Simulation summary

At the r2SCAN meta-GGA level, solute Sc atoms in W [Im3̄m] (remark: this method missed its lab check on differences between solutes) shows an equilibrium vacancy-mechanism diffusion activation energy Q, measured from its lowest-energy site of 5.40 eV. At the r2SCAN meta-GGA level, solute K atoms in Mo [Im3̄m] (remark: this method missed its lab check on differences between solutes) shows an equilibrium vacancy-mechanism diffusion activation energy Q, measured from its lowest-energy site of 3.91 eV.